Calculated properties

formula & system & theory & remark & ionization energy (IE) from the bulk VBM to the mean vacuum level of the two faces [eV] \\
\hline
m-HfO₂ (111) slab in vacuum (P21/c, 3 cation layers) & with 4 H2O taken up on each face per 49 Å² cell & HSE06 on r2SCAN+rVV10 geometries & this method missed its lab check; sensitive to the arrangement of H; the k-mesh can miss a band edge & 7.00 \\
m-ZrO₂ (010) slab in vacuum (P21/c, 6 cation layers) & with 2 × (O replaced by 2 F) on each face per 27 Å² cell & r2SCAN+rVV10 & the same calculation in HSE06 missed its lab check; the k-mesh can miss a band edge & 9.04 \\